Simulation summary

According to GGA-PBEsol, the MgAg3In3(10-11) surface [R-3, #148] (12.7 Å slab) has a density of electronic states g(E) within roughly 0.2 eV on either side of the Fermi level of 0.378 states/eV per atom. At the GGA-PBEsol level, ScAgGa [P63/mmc] shows a density of electronic states g(E) within roughly 0.2 eV on either side of the Fermi level of 0.717 states/eV per atom, a Voigt–Reuss–Hill shear modulus of 48.69 GPa, a polycrystalline Young's modulus (Hill) of 124.6 GPa, an elastic tensor component C11 of 196.6 GPa, an elastic tensor component C12 of 73.95 GPa and an elastic tensor component C13 of 62.68 GPa. According to r2SCAN+rVV10, the YCo2Ge2(100) surface [P4/nmm, #129] (8.0 Å slab) has a density of electronic states g(E) within roughly 0.2 eV on either side of the Fermi level of 0.648 states/eV per atom. At the HSE06 hybrid DFT level, the Pt8Ge(100) surface [I4/mmm, #139] (16.5 Å slab) shows a density of electronic states g(E) within roughly 0.2 eV on either side of the Fermi level of 0.748 states/eV per atom. At the optPBE-vdW level, a sheet of TaMoSe4 [Pm, #6] (layer number N = 1) shows a density of electronic states g(E) within roughly 0.2 eV on either side of the Fermi level of 0.583 states/eV per atom. At the AM05 level, Ti3Ni2 [P4/mmm, #123] shows a density of electronic states g(E) within roughly 0.2 eV on either side of the Fermi level of 1.256 states/eV per atom. At the HSE12s level, Ta2VW3 [P4/mmm, #123] shows a density of electronic states g(E) within roughly 0.2 eV on either side of the Fermi level of 0.711 states/eV per atom. According to AM05, the Zr2TiNi(110) surface [P4mm, #99] (6.5 Å slab) has a density of electronic states g(E) within roughly 0.2 eV on either side of the Fermi level of 1.440 states/eV per atom. According to rev-vdW-DF2, the (001) surface of Sr3Zn3Ga [P-1] (14.6 Å film) has a density of electronic states g(E) within roughly 0.2 eV on either side of the Fermi level of 0.711 states/eV per atom. At the r2SCAN meta-GGA level, V5Cr3 [P4/mmm] shows a density of electronic states g(E) within roughly 0.2 eV on either side of the Fermi level of 1.181 states/eV per atom. At the HSE06 hybrid DFT level, the (11-20) surface of VWTaC3 [P3m1] (9.2 Å film) shows a density of electronic states g(E) within roughly 0.2 eV on either side of the Fermi level of 0.231 states/eV per atom. At the r2SCAN meta-GGA level, TbNi2P2 [I4/mmm, #139] shows a density of electronic states g(E) within roughly 0.2 eV on either side of the Fermi level of 1.087 states/eV per atom, a spin polarisation near the Fermi level of -73.25 % and a highest spin magnetic moment among all atomic sites of 5.796 μB. According to rev-vdW-DF2, Ti3TaC2N2 [R-3m, #166] has a density of electronic states g(E) within roughly 0.2 eV on either side of the Fermi level of 0.368 states/eV per atom. According to HSE06 hybrid DFT, the Ca6Zn5Sn(100) surface [Immm, #71] (7.7 Å slab) has a density of electronic states g(E) within roughly 0.2 eV on either side of the Fermi level of 0.596 states/eV per atom. At the HSE06 hybrid DFT level, the SnSi3C(010) surface [Imm2, #44] (5.6 Å slab) shows a density of electronic states g(E) within roughly 0.2 eV on either side of the Fermi level of 0.250 states/eV per atom. At the mBEEF level, Ir2PdSi2 [P4/mbm] shows a density of electronic states g(E) within roughly 0.2 eV on either side of the Fermi level of 0.330 states/eV per atom. According to r2SCAN+rVV10, the Sc4ZnC2Bi(11-20) surface [P-6m2, #187] (6.7 Å slab) has a density of electronic states g(E) within roughly 0.2 eV on either side of the Fermi level of 0.335 states/eV per atom. According to HSE06 hybrid DFT, the Mg6AgAl(100) surface [I4/mmm, #139] (11.2 Å slab) has a density of electronic states g(E) within roughly 0.2 eV on either side of the Fermi level of 0.358 states/eV per atom. According to GGA-PBEsol, the Ba2Ir3O8(110) surface [C2/m, #12] (11.1 Å slab) has a density of electronic states g(E) within roughly 0.2 eV on either side of the Fermi level of 0.521 states/eV per atom. According to r2SCAN meta-GGA, a sheet of NbTi2SnS8 [C2, #5] (layer number N = 1) has a density of electronic states g(E) within roughly 0.2 eV on either side of the Fermi level of 0.358 states/eV per atom. According to GGA-PBEsol, the SrCuP(11-20) surface [P-6m2, #187] (18.2 Å slab) has a density of electronic states g(E) within roughly 0.2 eV on either side of the Fermi level of 0.164 states/eV per atom. According to HSE06 hybrid DFT, MnAgZn [P4/nmm, #129] has a density of electronic states g(E) within roughly 0.2 eV on either side of the Fermi level of 0.343 states/eV per atom. At the GGA-PBEsol level, the TiV2C2(11-20) surface [R-3m, #166] (7.3 Å slab) shows a density of electronic states g(E) within roughly 0.2 eV on either side of the Fermi level of 0.675 states/eV per atom. At the HSE06 hybrid DFT level, the Ag8Cu(0001) surface [P-31m, #162] (6.9 Å slab) (remark: doubtful) shows a density of electronic states g(E) within roughly 0.2 eV on either side of the Fermi level of 0.235 states/eV per atom. According to r2SCAN meta-GGA, the (110) surface of Sc4Zr [I4/m] (15.2 Å film) has a density of electronic states g(E) within roughly 0.2 eV on either side of the Fermi level of 1.403 states/eV per atom. At the mBEEF level, the HfTi2Al2(100) surface [P4/mbm, #127] (11.1 Å slab) shows a density of electronic states g(E) within roughly 0.2 eV on either side of the Fermi level of 1.069 states/eV per atom. At the r2SCAN meta-GGA level, the BaSr2Pd(001) surface [Cmcm, #63] (10.4 Å slab) shows a density of electronic states g(E) within roughly 0.2 eV on either side of the Fermi level of 0.852 states/eV per atom. According to GGA-PBEsol, IrCoAl2 [P4/mmm, #123] has a density of electronic states g(E) within roughly 0.2 eV on either side of the Fermi level of 0.289 states/eV per atom, a spin polarisation near the Fermi level of 25.28 % and a highest spin magnetic moment among all atomic sites of 0.293 μB. At the DFT-LDA level, a (110) film of MgNbCo2 (about 11 Å thick, with Ag for the outermost Mg) shows a density of electronic states g(E) within roughly 0.2 eV on either side of the Fermi level of 0.854 states/eV per atom. At the GGA-PBEsol level, the CaPd2GaGe(100) surface [P4/nmm, #129] (6.2 Å slab) shows a density of electronic states g(E) within roughly 0.2 eV on either side of the Fermi level of 0.669 states/eV per atom. According to r2SCAN+rVV10, Ti4Fe [I4/m, #87] has a density of electronic states g(E) within roughly 0.2 eV on either side of the Fermi level of 1.201 states/eV per atom. At the HSE06 hybrid DFT level, the Sc3Te4(110) surface [C2/m, #12] (11.6 Å slab) shows a density of electronic states g(E) within roughly 0.2 eV on either side of the Fermi level of 0.312 states/eV per atom.